Simulation summary

LAK on r²SCAN geometries run on amorphous gallium zinc oxide with an atomic Ga:Zn ratio of 1:5, Zn atom (bonded to 4 O; 3.74 Å from the defect) at an O vacancy (charge +2; the missing O was bonded to 2 Ga and 1 Zn; nearest metals Zn at 2.3 Å, Ga at 2.9 Å, Ga at 2.9 Å, Zn at 3.0 Å and Zn at 3.2 Å) (remark: such values missed their lab check; a learned potential made the glass; includes a lasting rearrangement of the glass) finished: nuclear quadrupole coupling constant C_Q of ⁶⁷Zn = 30.7 MHz
HSE06 on r²SCAN geometries run on amorphous In-Ga-Zn oxide (In:Ga:Zn = 1:3:6), Zn atom (bonded to 4 O at 1.93 to 2.02 Å), defect-free, quenched sample 8 (remark: such values missed their lab check; a learned potential made the glass) finished: nuclear quadrupole coupling constant C_Q of ⁶⁷Zn = 14.9 MHz
DFT (r2SCAN) run on amorphous In-Zn oxide (In:Zn = 1:3), Zn atom (bonded to 4 O; 3.49 Å from the defect) at an O vacancy holding two H (charge 0; as two H on metals; the missing O was bonded to 3 In and 1 Zn; nearest metals In at 1.7 Å, Zn at 2.3 Å, In at 2.4 Å, In at 2.7 Å and In at 3.6 Å) (remark: such values missed their lab check; a learned potential made the glass) finished: nuclear quadrupole coupling constant C_Q of ⁶⁷Zn = 25.6 MHz, ηQ = 0.29
HSE06 on r²SCAN geometries run on amorphous gallium zinc oxide with an atomic Ga:Zn ratio of 2:1, Zn atom (bonded to 4 O at 1.95 to 2.03 Å), defect-free, quenched sample 5 (remark: such values missed their lab check; a learned potential made the glass) finished: nuclear quadrupole coupling constant C_Q of ⁶⁷Zn = 27.8 MHz